DFT results

formula; system; functional; remark; binding energy (positive if bound) relative to 2 free H atoms (charge +2 before and after) [eV]; binding energy (positive if bound) relative to 2 free H atoms (Fermi level at the CBM of amorphous In2O3) [eV]
an O vacancy with added 2 H near the interface of amorphous HfO2 on amorphous In2O3; 0.0 Å into the amorphous HfO2 from interface 1; HISS; "one site in one model; a lower structure may be missing; not checked against measurements"; 5.53; 5.53